Computed values

crystal & symmetry & case & method & remark & result \\
\hline
Cs2PbCl4Br2 & I4/mmm, tetragonal & - & RS-DDH & - & theoretical VBM–CBM gap 3.44 eV \\
V2Rh3Ir3 & P-6m2, hexagonal & - & PET-MAD-S 1.6 (machine-learned potential) & - & wavenumber of the lowest-lying optical phonon at the Brillouin zone centre (negative if imaginary) 89.07 cm^-1 \\
WMoCSi & Pmm2 & - & MS0 & - & ΔE_f 0.23 eV per atom \\
Cd2HgZnSe4 & I-4 & - & sX-LDA & - & enthalpy of mixing ΔH_mix from the I-42m end members Hg3ZnSe4 and Cd3ZnSe4 0.866 meV atom⁻¹ \\
Cd2Zn4Se4STe & P1, triclinic & - & DFT (PBEsol) & doubtful & average high-frequency dielectric constant 7.466; static refractive index n(0) averaged over directions 2.732 \\
ordered Ga0.5Al0.5N & Cm, monoclinic & under uniaxial strain of +1.5% in the [100] direction & mTASK & - & theoretical minimum direct band gap 4.137 eV \\
Sb4Se4TeS & P2/m, monoclinic & -0.5% isotropic strain within the (001) plane & DFT (LDA) & - & theoretical VBM–CBM gap 0.00 eV \\
Al8AsN7 & F-43m, cubic & - & DFT (PBEsol) & - & volume 11.8 Å3/atom \\
Pb3Sn2HgTe6 & C2/m & - & vdW-DF-cx & doubtful: it includes the strain energy of another functional's geometry & ΔE_f -0.28 eV per atom \\
CrAlSe3 & Cmc21 & - & HLE17 & - & largest local spin magnetic moment μ_spin 3.538 μ_B \\
ordered TaGe0.25Si1.75 & Pmm2, orthorhombic & - & DFT (LDA) & - & D(E) averaged from about 0.4 eV below to about 0.4 eV above E_F 0.285 states/eV per atom \\
Sc2O2Se & P-3m1 & - & DFT (r2SCAN) & - & volume 14.3 Å3/atom \\
NaLiMgS2 & P3m1, trigonal & - & hybrid DFT (HSE06) & - & theoretical minimum direct band gap 3.994 eV \\
SnB2TiSe6 & R-3, rhombohedral & - & DFT (r2SCAN) & - & volume 23.4 Å3/atom \\
Ta2Pb & I4/mmm, tetragonal & - & PET-MAD-S 1.6 (machine-learned potential) & - & ΔE_f 0.34 eV per atom \\
ordered Pt2Ge0.5Si0.5 & P4/mmm, tetragonal & - & r²SCAN+SOC & - & D(E) averaged from about 0.2 eV below to about 0.2 eV above E_F 0.270 states/eV per atom \\
Cd5S2SeTe2 & I-4m2 & - & DFT (PBEsol) & - & Θ_D (elastic) 181.7 K \\
MgLa2SiO6 & C2/m, monoclinic & - & DFT (r2SCAN) & - & volume 11.1 Å3/atom \\
Al5N2AsSb2 & R3m, rhombohedral & - & DFT (PBEsol) & - & calculated density 4.327 g/cc; average nearest-neighbour interatomic distance 2.198 Å; lattice constant a 3.571 Å; length of lattice vector c 50.18 Å; d_avg (Al site to first-shell neighbours) 2.267 Å \\
In3Ga2AlP6 & P3m1, trigonal & - & DFT (r2SCAN) & without LO-TO splitting & ω_max(Γ) 447 cm^-1 \\
In3S & R-3m, rhombohedral & - & DFT (r2SCAN) & - & c-axis resistivity–mean free path product 15.00 10⁻¹⁶ Ω m² \\
KTlAu4Nb2S8 & Pm, monoclinic & - & DFT (r2SCAN) & - & ΔE_f -0.67 eV per atom \\
PdCuZn & I4mm, tetragonal & - & hybrid DFT (HSE06) & doubtful: it relaxed to a cell whose proportions differ from the given one's by over 8% & single-crystal elastic constant C44 71.76 GPa \\
Cr2Pt & Fd-3m, cubic & - & PET-OMat-S (machine-learned potential) & - & ΔE_f -0.08 eV per atom \\
Mn3CoSn8 & P422, tetragonal & - & MACE-MPA-0 (machine-learned potential) & - & G_VRH 37.89 GPa; Hill-averaged Young's modulus 94.17 GPa; single-crystal elastic constant C11 117.0 GPa; single-crystal elastic constant C12 29.51 GPa; single-crystal elastic constant C13 36.68 GPa; single-crystal elastic constant C33 108.8 GPa \\
AgBO2 (silver metaborate) & I-42d, tetragonal & - & SCAN+rVV10 & - & m_e* 0.48 mₑ \\
CsLi2P & R-3m & - & PBEsol+D3(BJ) & - & wavenumber of the lowest-lying optical phonon at the Brillouin zone centre (negative if imaginary) 50.42 cm^-1 \\
LaEu3Fe4C4 & I4mm & - & MACE-MPA-0 (machine-learned potential) & doubtful: it relaxed to a cell whose proportions differ from the given one's by over 8% & volume 17.2 Å3/atom \\
Pb2CdSnSe4 & R3m, rhombohedral & under uniaxial strain of +1.6% in the [0001] direction & DD-PBE0 & - & theoretical minimum direct band gap 0.625 eV \\
ordered AlAs0.5Sb0.5 & Pmn21, orthorhombic & - & DFT (PBEsol) & - & bulk elastic modulus 61 GPa \\
RbZn4P2As & P4/mmm, tetragonal & - & DFT (r2SCAN) & - & ΔE_f -0.39 eV per atom \\
NaH2N & P-421m, tetragonal & -1% isotropic strain within the (001) plane & PET-OMat-S+D3(BJ) (machine-learned potential) & - & wavenumber of the lowest-lying optical phonon at the Brillouin zone centre (negative if imaginary) 145.0 cm^-1 \\